orthorhombic YB2C in Pbam, boron-site sulfur (next to 1 B and 2 C), 1 in 16; r²SCAN; cell length a 6.904 angstrom; lattice parameter b 6.826 angstrom; c-axis lattice parameter 3.772 angstrom; average distance from the dopant site to its 3 nearest neighbors 1.995 angstrom; per-atom volume change ΔV/V_0 3.265 %
orthorhombic Ca3Pd2Au in Cmmm; r2SCAN+SOC; enthalpy of formation -0.72 eV per atom
tetragonal Cs2TcBr4I2 in I4/mmm, (101) facet, 12.4 Å film; PBEsol; surface formation energy 0.08 J m-2
tetragonal Sr2AlO4 in I4/mmm, (001) facet, 6.2 Å film; HISS; E_vac − E_F 5.13 eV
orthorhombic La2Cu4As2P in C2221; r2SCAN+SOC (remark: doubtful: it includes the strain energy of another functional's geometry); formation energy referenced to the I-4m2 phases of La2Cu4P3 and La2Cu4As3 14.70 meV atom⁻¹
zircon-type gadolinium orthovanadate, (100) facet, 3.6 Å film; r²SCAN; surface formation energy 0.69 J m-2
hexagonal CrIr2 in P-62m, (10-10) facet, 6.2 Å film; TM; magnetic moment per atom 0.52 μ_B/atom
Mg15Si in P-6m2; HSE06; average DOS within approximately ±0.4 eV of the Fermi level 0.342 states/eV per atom
monoclinic In2Ga3P5 in C2, neutral missing phosphorus atom (site 1 of 3), 30-atom cell; r²SCAN; average outward movement of the atoms coordinating the defect site -0.181 angstrom; largest displacement magnitude among host-lattice atoms 0.712 angstrom
B-ditantalum pentoxide; DSH; computed largest gap near E_F 5.529 eV; computed energy separation between the highest filled and lowest empty states 5.529 eV; vs observed: Ta2O5 (phase not stated): band gap = 3.9 eV
PdAuAl4, (101) film, about 14 Å thick ({111} on the underlying cubic axes), with In for the outermost Al; HSE06; computed energy gap 0.00 eV
tetragonal MnFe2PtNi2 in P4mm; r²SCAN (remark: not the ground state); cell length a 2.698 angstrom; c-axis lattice parameter 10.36 angstrom
rhombohedral Mn3FeS6 in R-3; BEEF-vdW; average DOS within approximately ±0.4 eV of the Fermi level 0.598 states/eV per atom; near-E_F spin polarization -21.70 %; maximum local spin moment 2.566 Bohr magnetons
cubic K2NaCoN6O12 in Fm-3, neutral hydrogen interstitial, 44-atom cell; DD-r2SCANH; computed largest gap near E_F 4.566 eV; computed energy separation between the highest filled and lowest empty states 4.566 eV; total spin magnetic moment of the cell 1 Bohr magnetons; maximum local spin moment 0.283 Bohr magnetons
Pt2Zn3Sn2 in P63/mmc, neutral Zn interstitial, 42-atom cell; r2SCAN+SOC; average DOS within approximately ±0.4 eV of the Fermi level 0.239 states/eV per atom
ZrIr4Sn6, (001) thin film, about 10 Å thick (on the ordered crystal's own axes), with Pb for the outermost Sn; mBEEF; average DOS within approximately ±0.2 eV of the Fermi level 0.484 states/eV per atom